First-principles data

| Compound | System | Functional | Remark | Transition level above valence band of GaN (+1/0) [eV] | Transition level above valence band of GaN (0/-1) [eV] |
|---|---|---|---|---|---|
| a Ga dangling bond (backed by three N) with added O near the interface of Si3N4 on the polar faces of GaN | 0.6 Å into the GaN from interface 1, the Ga face, (0001), of GaN against Si3N4 | TASK | one site in one model; a metastable level in HSE06; the glass itself may hold the carrier; a lower structure may be missing; the passivant also bonds to other atoms; the defect moves or rebonds away from this site; the same calculation in HSE06 missed its lab check | 0.51 | 0.11 |